Simulation summary

LAK ΔSCF on r2SCAN geometries predicts that an O atom (of a hydroxyl; neighbours Zn at 1.94 Å (which has 4 O), Ga at 2.02 Å (5 O); H at 0.964 Å; 0.96 Å from the defect) at interstitial H (charge -1; as a hydroxyl; nearest metals Zn at 2.4 Å, Zn at 2.4 Å, Ga at 2.5 Å, In at 2.9 Å and Ga at 2.9 Å) in amorphous InGaZnO₄ with a low mass density of 5.53 g cm⁻³ (remark: a learned potential made the glass; metals trap two of the electrons, and in HSE06 such forms are almost never as stable as charge +1; includes a lasting rearrangement of the glass; without the cell's charged background, about 0.2 eV higher per unit of positive charge) has an O 1s core-level binding energy shift relative to the O average in the defect-free film of 1.35 eV. HSE06 ΔSCF on r2SCAN+rVV10 geometries predicts that an O atom (bonded to H and P; accepting an H bond from O, donating an H bond to O; one of 2 alike) of intact adsorbed BuPO3H2 on surface of dried amorphous SiO₂, with exposed Si atoms under strain and 1.4 free OH per square nanometre (adsorption density 0.69 nm⁻²) (remark: not checked against measurements; one small patch, and a learned potential made the glass; the surface is metastable, as it has a lower form; at best metastable, as a reacted form is lower) has a core-level O 1s binding-energy shift (relative to O bonded to H and P in gaseous BuPO3H2) of 0.02 eV.